First-principles data

Within DFT (r2SCAN), the (100) surface of Rb2VCl3F (Immm) (8.4 Å film) (remark: not the ground state) is found to have a γ_surf of 0.34 J/m2.